Computed values

Mo₁₂IrPt₃ in Fm3̄ | SevenNet-0 (machine-learned potential) | longitudinal wave speed cL in a polycrystal: 5.333 km s⁻¹ | polycrystalline transverse sound velocity: 2.220 km s⁻¹ | Debye temperature derived from elastic moduli: 298.1 K
MnPtGe in P6₃/mmc | DFT (PBEsol) | longitudinal wave speed cL in a polycrystal: 4.051 km s⁻¹ | polycrystalline transverse sound velocity: 1.765 km s⁻¹ | Debye temperature derived from elastic moduli: 243.7 K
Fe₇Pt in I4/mmm | r2SCAN meta-GGA | longitudinal wave speed cL in a polycrystal: 5.508 km s⁻¹ | polycrystalline transverse sound velocity: 2.831 km s⁻¹ | Debye temperature derived from elastic moduli: 408.7 K
Rb₂NbI₆ in Fm3̄m | PET-MAD-S 1.6 (machine-learned potential) | longitudinal wave speed cL in a polycrystal: 2.073 km s⁻¹ | polycrystalline transverse sound velocity: 1.102 km s⁻¹ | Debye temperature derived from elastic moduli: 105.8 K